Computed values

formula; symmetry; theory; remark; net spin moment [μB per atom]
N33 Sc7 Ta1 Ti22 W3; Cm, #8; r²SCAN; -; 0.0
BaYSnP3; Cmcm; r2SCAN+rVV10; -; 0.0
La3 O2 Sn1; I4/mmm, #139; r2SCAN+rVV10; -; 0.0
As1 Cd1 Rb1; P63/mmc, #194; r²SCAN; -; 0.0
Nb1 O20 V7; P1, #1; r²SCAN; -; 0.0
Ba7 Fe16 N32 Na1 Sr16; Pm, #6; r²SCAN; -; 0.0
B1 Mn1 W1; Pnma, #62; r²SCAN; -; 0.6
Li1 Sn2 Te3; Immm, #71; r2SCAN+rVV10; -; 0.0
K2 Se22 Zn21; P1, #1; r2SCAN+rVV10; -; 0.0
PbPrO; P4/nmm; r²SCAN; 4f moments left out; 0.0
As1 Ir1 Ni1 Se3; Pc, #7; r²SCAN; -; 0.0
Cu1 H3 Ni2; I4/mmm, #139; r²SCAN; -; 0.0
MnO(PO4); Pnma; r2SCAN+U; -; 0.0
InSeS; P21/c; r2SCAN+rVV10; -; 0.0
N2 Pd2 Zr3; R-3m, #166; GGA-PBEsol; -; 0.0
As1 Ge1 Se1; Pnna, #52; HSE06+D3; -; 0.0
CuBeAlO3; R-3m; r²SCAN; -; 0.0
Mg3Pd6Ga2Sb; I4/mmm; GGA-PBEsol; -; 0.0
C40 HfSn2; -; HSE; -; 0.0
B2 Si1 Ti2; P-6m2, #187; r²SCAN; -; 0.0
Al3 Li1 Pd2; P-3m1, #164; r²SCAN; -; 0.0
Bi3 Li1 Sr7 Te3; R3, #146; r2SCAN+rVV10; -; 0.0
Ge5 Si1; Cmc21, #36; r²SCAN; -; 0.0
Ba2 Cd1 Hf1 O5; Pmm2, #25; r²SCAN; -; 0.0
Ga23 Ir1 O48 Sn6; P1, #1; r2SCANh; -; 0.0
Ag3 Sr8 Te10; P-3m1, #164; r²SCAN; -; 0.0
Ag5 Al6 O12; P-62m, #189; r²SCAN; the magnetic order is undecided; 0.0
Mo1 O3; P2/c, #13; r2SCAN+U; -; 0.0
CsNaLiAlO3; C2/m; PBE0; -; 0.0
O40 Sc3 Ta3 Ti10 Zn8; Pm, #6; r²SCAN; -; 0.0
Al2 Cu1 Ga1 S5; C2, #5; r²SCAN; -; 0.0
Bi5 O5 Sc9; P-1, #2; r2SCAN+rVV10; -; 0.0